DFT results

| Formula | Space group | Method | Screening wave vector [Å⁻¹] |
|---|---|---|---|
| AgBiSCl2 | Cmcm | a fit to the RPA's screening (on r²SCAN's bands) | 1.26 |